First-principles data

## CuFeMn2Sb2 (R3m)
PET-OMat-S (machine-learned potential) results
remark: without LO-TO splitting
top zone-centre optical mode: 231 cm⁻¹